{"formula": "bare molybdenum(110)", "case": "reaction C6H6N* + H2 → aniline + H* at a full inhibitor layer of aniline (bound by aniline → C6H6N* + ½ H2; 2.6 per nm²), lateral cell area: 1.54 nm²", "xc": "rev-vdW-DF2//r²SCAN+rVV10", "remark": "r2SCAN+rVV10 missed its lab check on layers' densities and losses", "reaction energy from the separated reactants to the adsorbed products [eV]": -0.11, "ΔE_rxn (separated reactants → separated products) [eV]": 2.20, "energy of the separated products relative to the separated reactants, with surface annealing [eV]": 1.83, "reaction energy for desorption of the gaseous product [eV]": 2.31}
{"formula": "reaction Ru(dmpd)* + O* → Ru* + CH3C(CH2)CHC(CH3)CH2O* on Ru(0001)", "case": "dmpd: 2,4-dimethylpentadienyl", "xc": "r²SCAN+rVV10//rev-vdW-DF2", "remark": "this method puts whole depositions too far uphill", "Δ_rE for separately adsorbed species [eV]": 0.89}
{"formula": "model SiOCH: methylated a-SiO2, 2.8 Si-CH3 nm⁻², 1.4 OH nm⁻²", "case": "reaction [C4H12NSi]* + Ru(PhEt)(Et-chd) → [C4H12NSi]Ru(PhEt)* + Et-chd (Ru(PhEt)(Et-chd) = (1-ethyl-1,4-cyclohexadiene)(ethylbenzene)ruthenium) at a full inhibitor layer of bis(dimethylamino)dimethylsilane (bound by SiMe2(NMe2)2 + H* → SiC4H12N* + C2H7N; 0.7 per nm²), lateral cell area: 1.45 nm²", "xc": "rev-vdW-DF2//r²SCAN+rVV10", "remark": "not checked against measurements; one patch of a glass that a learned potential made; other bonds change too; the slab may have a lower form", "ΔE_rxn (separated reactants → separated products) [eV]": 1.74}